{"compound": "(11-20)-oriented RuPtAl4 surface", "space_group": "R-3m, No. 166", "system": "film thickness 6.2 Å", "method": "AM05", "workfunction [eV]": 4.11}
{"compound": "TaMoSe4", "space_group": "Cm, No. 8", "system": "sheet, 2L", "method": "rev-vdW-DF2", "remark": "doubtful", "workfunction [eV]": 5.31}
{"compound": "(001)-oriented HoTiGe surface", "space_group": "P4/nmm, No. 129", "system": "film thickness 7.6 Å", "method": "r2SCAN", "remark": "doubtful: the cell isn't fully relaxed", "workfunction [eV]": 2.53}
{"compound": "(100)-oriented Sc3SnO surface", "space_group": "P4/mbm, No. 127", "system": "film thickness 12.3 Å", "method": "r²SCAN+rVV10", "workfunction [eV]": 2.79}
{"compound": "(110)-oriented NbAu2Ag surface", "space_group": "P4/mmm, No. 123", "system": "film thickness 4.1 Å", "method": "rMS-RPBEl", "workfunction [eV]": 4.25}
{"compound": "(11-20)-oriented Ba2PtCu surface", "space_group": "R3m, No. 160", "system": "film thickness 8.9 Å", "method": "PBEsol", "workfunction [eV]": 2.64}
{"compound": "(0001)-oriented Au3Ag surface", "space_group": "P6_3/mmc, No. 194", "system": "film thickness 9.6 Å", "method": "HSE06", "remark": "doubtful", "workfunction [eV]": 4.85}
{"compound": "SrGaSi", "space_group": "P-6m2", "system": "(11-20) surface, 4.2 Å film", "method": "HSE06", "workfunction [eV]": 3.50}
{"compound": "HfAuAl", "space_group": "P63/mmc", "system": "(11-20) surface, 4.4 Å film", "method": "r2SCAN", "workfunction [eV]": 4.52}
{"compound": "(110)-oriented Cr3Si4 surface", "space_group": "I4/mmm, No. 139", "system": "film thickness 8.5 Å", "method": "LDA", "workfunction [eV]": 4.68}
{"compound": "(11-20)-oriented TiCuAl2 surface", "space_group": "R-3m, No. 166", "system": "film thickness 4.2 Å", "method": "r²SCAN+D3(BJ)", "workfunction [eV]": 4.03}
{"compound": "CaScTiPt2", "space_group": "I-4m2", "system": "(100) surface, 10.9 Å film", "method": "PBEsol", "workfunction [eV]": 3.49}
{"compound": "(11-20)-oriented CaYPt4Sn2 surface", "space_group": "P-6m2, No. 187", "system": "film thickness 6.8 Å", "method": "r2SCAN", "workfunction [eV]": 3.97}
{"compound": "(110)-oriented Hf5Pd3 surface", "space_group": "P4/mmm, No. 123", "system": "film thickness 11.4 Å", "method": "HSE06", "workfunction [eV]": 3.81}
{"compound": "BaZn2Sb2", "space_group": "P4/nmm", "system": "(100) surface, 5.0 Å film", "method": "PBEsol", "workfunction [eV]": 3.95}
{"compound": "(100)-oriented ordered Hf0.4Zr0.6C surface", "space_group": "C2/m, No. 12", "system": "film thickness 19.0 Å", "method": "r²SCAN+SOC", "workfunction [eV]": 3.58}
{"compound": "(101)-oriented Ta2Ru3Al surface", "space_group": "P4/mmm, No. 123", "system": "film thickness 8.8 Å", "method": "HSE06", "workfunction [eV]": 3.65}
{"compound": "Y2Cu6Al", "space_group": "P-3m1", "system": "(10-10) surface, 13.9 Å film", "method": "PBEsol", "workfunction [eV]": 3.26}
{"compound": "(110)-oriented RuIr4Co3 surface", "space_group": "P4/mmm, No. 123", "system": "film thickness 5.6 Å", "method": "r²SCAN+rVV10", "remark": "doubtful", "workfunction [eV]": 5.11}
{"compound": "(010)-oriented V9W surface", "space_group": "P2_1/m, No. 11", "system": "film thickness 8.4 Å", "method": "HSE06", "workfunction [eV]": 4.95}
{"compound": "WSnS4", "space_group": "Pmmn, No. 59", "system": "sheet, 1-layer slab", "method": "HISS", "workfunction [eV]": 6.35}
{"compound": "WSeTe", "space_group": "C2/m, No. 12", "system": "sheet, 2L", "method": "rev-vdW-DF2", "workfunction [eV]": 4.81}
{"compound": "(100)-oriented BaMg2Sn2 surface", "space_group": "P4/nmm, No. 129", "system": "film thickness 4.9 Å", "method": "PBEsol", "workfunction [eV]": 3.26}
{"compound": "Fe3Pt", "space_group": "R-3m", "system": "(0001) surface, 4.3 Å film", "method": "HSE06", "workfunction [eV]": 4.08}